Within r2SCAN meta-GGA, SmAsS [No. 62] is found to have an optical absorption per unit volume of a small spherical particle in water between 400 and 700 nm of 13 μm²/μm³ and an optical absorption per unit volume of a small spherical particle in water between 700 and 1350 nm of 3.6 μm²/μm³.